Relaxed structures from a DFT study of the gas-phase addition MoO2Br2 + HCOOH → MoO(HCOO)(OH)Br2

They can include metastable forms and fragments. Learned potentials proposed many of the starting structures.

A free molecule (2 Br, 1 C, 2 H, 1 Mo and 4 O atoms, singlet), relaxed in ωB97X-D3(BJ):
10
pbc="F F F"
Mo 0.51 -0.533 0.565
Br -1.69 -1.559 0.925
Br 2.235 1.066 -0.137
O 1.008 -1.779 -0.672
H 0.699 -1.69 -1.589
O 1.194 -0.984 1.979
O -0.552 1.186 0.889
C -1.017 1.397 -0.303
H -1.652 2.287 -0.446
O -0.736 0.608 -1.211
